First-principles data

crystal; space group; case; functional; remark; result
AlBaCdSi2; P3m1; -; PBE+D3(BJ); -; DOS near EF (about ±0.2 eV) 0.466 states/eV per atom
cobalt aluminide (CoAl); P213; +1.2% [110]/[001] shear strain; DFT (PBEsol); -; "DOS near EF (about ±0.2 eV) 0.773 states/eV per atom; strain-induced change in total energy 0.459 meV/atom; τ 1.022 GPa"
MgHg2ZnO4; Pmmm; -; DFT (PBE); -; DOS near EF (about ±0.2 eV) 0.154 states/eV per atom
NbSe4W; P-6m2; -; rev-vdW-DF2; -; DOS near EF (about ±0.2 eV) 0.484 states/eV per atom
WTiO4; Cmmm; at 5 GPa; DFT (PBEsol); -; DOS near EF (about ±0.2 eV) 0.570 states/eV per atom
Cd2SSe; P4/mmm; started as Pmm2; revPBE; doubtful; DOS near EF (about ±0.2 eV) 0.084 states/eV per atom
CsCl-type InPd; -; -; revPBE; -; "DOS near EF (about ±0.2 eV) 0.399 states/eV per atom; average electron speed at the Fermi level 9.401 10⁵ m/s"
AgInNi; P3m1; ε_[1-100] = +1%, uniaxial; DFT (PBE); -; DOS near EF (about ±0.2 eV) 0.486 states/eV per atom
RbSb2; Fd-3m; in the unit cell of KSb2; PBEsol+D3(BJ); doubtful; DOS near EF (about ±0.2 eV) 0.898 states/eV per atom
PtPd3CuAl3; P4mm; -; DFT (PBE); -; DOS near EF (about ±0.2 eV) 0.396 states/eV per atom
BiBrIn2; Imm2; (001) biaxial strain, ε∥ = +2.25%, ε⊥ = 0; DFT (PBE); -; "DOS near EF (about ±0.2 eV) 0.335 states/eV per atom; average electron speed at the Fermi level 6.354 10⁵ m/s"
CaCu5-type lanthanum pentanickel; P6/mmm; under an applied pressure of 4 GPa; vdW-DF; -; DOS near EF (about ±0.2 eV) 1.195 states/eV per atom
SnGe; Pmm2; -; DFT (PBE); doubtful; DOS near EF (about ±0.2 eV) 0.097 states/eV per atom
Zr2AgCuSi4; P-4m2; -; DFT-LDA; -; DOS near EF (about ±0.2 eV) 0.390 states/eV per atom
Ni4SnZr; F-43m; -; DFT (PBEsol); -; DOS near EF (about ±0.2 eV) 0.956 states/eV per atom
CuSc; Cmcm; -; DFT (PBEsol); -; DOS near EF (about ±0.2 eV) 0.835 states/eV per atom